tetragonal Cu3 Ti2 (I4/mmm, tetragonal) (+0.75% [001]/[100] shear strain) was studied in DFT-r2SCAN (remark: doubtful), where its energy relative to the unstrained cell equals 0.184 meV/atom and its shear stress equals 0.575 GPa. triclinic Ag1 Br12 Sb2 (P-1, triclinic) (+2.4% (001) biaxial strain) was studied in DFT (LDA), where its density of states within about 0.4 eV of the Fermi level equals 0.564 states/eV per atom. monoclinic Cl6 Ga1 Sc1 (C2, monoclinic) was studied in PET-MAD-S 1.6+D3(BJ) (machine-learned potential), where its formation energy equals -1.9 eV per atom. Within DFT-PBEsol, Ti2TaMoCo12 (Fmm2) (at 2.5 GPa) is found to have a longest distance from Ti to its first shell of neighbours of 2.567 Å and a change in volume of -1.068 %.